| Crystal | Case | Functional | Result |
|---|---|---|---|
| gaseous BBr3(CO) | name: tribromo(carbonyl)boron | ωB97X-D3(BJ) | B-Br distance (center to ligand) 1.975 Å; B-C distance 1.618 Å; Br-B-Br angle 115 degrees; Br-B-C angle 103 degrees |
| formation of BBr2 and SiH3Br from BBr3 and SiH3 via gas-phase abstraction | - | ωB97X-D3(BJ) | B-Br distance (reacting bond in the first reactant) 1.89 Å; B-Br Mayer bond order (reacting bond in the first reactant) 1.38; Hirshfeld charge on the B in the first reactant 0.09 e |